Cr2CdC (R3m); r²SCAN; longitudinal acoustic velocity (polycrystalline average) 5.304 km s⁻¹; transverse sound velocity vt of the polycrystalline aggregate 2.946 km s⁻¹; elastic Debye temperature θD 416.7 K
TiAlCo2 (P4/mmm); r²SCAN; longitudinal acoustic velocity (polycrystalline average) 7.054 km s⁻¹; transverse sound velocity vt of the polycrystalline aggregate 4.102 km s⁻¹; elastic Debye temperature θD 587.6 K
W4GaTe4Se4 (F-43m); SevenNet-0 (machine-learned potential); longitudinal acoustic velocity (polycrystalline average) 3.381 km s⁻¹; transverse sound velocity vt of the polycrystalline aggregate 1.410 km s⁻¹; elastic Debye temperature θD 165.0 K
WPt7 (Fm-3m); EAM (force field); longitudinal acoustic velocity (polycrystalline average) 3.850 km s⁻¹; transverse sound velocity vt of the polycrystalline aggregate 1.550 km s⁻¹; elastic Debye temperature θD 210.3 K
V3Cr5 (Im-3m); PET-OMat-S (machine-learned potential); longitudinal acoustic velocity (polycrystalline average) 6.469 km s⁻¹; transverse sound velocity vt of the polycrystalline aggregate 2.957 km s⁻¹; elastic Debye temperature θD 431.7 K
WCo4Cu (F-43m); EAM (force field); longitudinal acoustic velocity (polycrystalline average) 5.032 km s⁻¹; transverse sound velocity vt of the polycrystalline aggregate 2.567 km s⁻¹; elastic Debye temperature θD 370.6 K
Fe2Rh5Si (Pbam); GGA-PBEsol; longitudinal acoustic velocity (polycrystalline average) 5.987 km s⁻¹; transverse sound velocity vt of the polycrystalline aggregate 3.030 km s⁻¹; elastic Debye temperature θD 430.2 K
ZrCo3 (Pm-3m); EAM (force field); longitudinal acoustic velocity (polycrystalline average) 5.553 km s⁻¹; transverse sound velocity vt of the polycrystalline aggregate 2.804 km s⁻¹; elastic Debye temperature θD 394.3 K